Calculated properties

crystal & case & functional & remark & result \\
\hline
O at an interstitial site near the interface between (11-20)-oriented 4H-SiC and its SiO2 overlayer & 4H-SiC side of interface 2, 7.4 Å deep, C_1Si_2 in the +2 state, Si_4 in the -2 state & hybrid DFT (HSE06) & one site in one model; a metastable level; its depth differs with its charge; this method missed its lab check & -1/-2 trap level above the valence band edge of 4H-SiC 1.62 eV; E_C − ε(-1/-2) of 4H-SiC 1.52 eV; (-1/-2) charge transition level above the VBM of amorphous SiO2 3.75 eV; depth of the (-1/-2) defect level below the conduction band edge of amorphous SiO2 3.72 eV \\
Ge(100)-(2×1), with one H on each dimer atom & recoil ejection of Ge from the surface, kick along the outward normal to the Ge atom, which has 4 Ge-Ge bonds to the surface and lies 2.72 Å below the highest atom, 1.28 nm² cell at 0 K, one trajectory after a recoil of 10.96 eV & r2SCAN molecular dynamics & - & force on Ge at 9.8 fs (positive back toward the surface) 4.35 eV/Å; force on Ge at 21.07 fs (positive back toward the surface) 3.76 eV/Å; force on Ge at 33.42 fs (positive back toward the surface) 1.61 eV/Å; force on Ge at 46.62 fs (positive back toward the surface) 1.22 eV/Å; force on Ge at 59.82 fs (positive back toward the surface) 1.47 eV/Å; force on Ge at 73.02 fs (positive back toward the surface) 1.69 eV/Å \\
the gas-phase ligand exchange WH3Cl3 + BH3 → WH4Cl2 + BH2Cl & - & ωB97X-D3(BJ) & - & entropy change of the reaction at 298 K and 1 bar 25.7 J/(mol K); vibrational zero-point term in Δ_rH 1.7 kJ mol⁻¹ \\
amorphous-phase Ga2O3 & O atom (bonded to 3 Ga; 3.80 Å from the defect) at interstitial H (charge -1; as H on metal; nearest metals Ga at 1.7 Å, Ga at 1.8 Å, Ga at 2.6 Å, Ga at 2.9 Å and Ga at 3.2 Å) & DFT (r2SCAN) & such values missed their lab check; a learned potential made the glass; usually not the lowest form at this charge; the sign means little, as η is near 1 & ¹⁷O NMR quadrupolar coupling parameter C_Q -5.01 MHz; quadrupolar asymmetry parameter η_Q 0.99 \\